{"formula": "ScPd2Sn2 (103)", "sg": "Pmmn", "xc": "DFT-r2SCAN", "surface energy [J/m²]": 1.1}
{"formula": "AgCuCdSiTe4 (101)", "sg": "I-4", "xc": "r2SCAN+rVV10", "surface energy [J/m²]": 0.5}